DFT results

low-density a-InGaZnO4 (ρ = 4.75 g/cm³), O atom (bonded to 2 In, 1 Ga and 1 Zn; 3.38 Å from the defect) at interstitial H (charge +1; as a hydroxyl; nearest metals In at 2.6 Å, In at 2.6 Å, In at 3.0 Å, Ga at 3.0 Å and Zn at 3.3 Å) by r2SCAN (remark: such values missed their lab check; a learned potential made the glass) → C_Q (e²qQ/h) of ¹⁷O 3.37 MHz, asymmetry parameter of the nuclear quadrupole interaction 0.23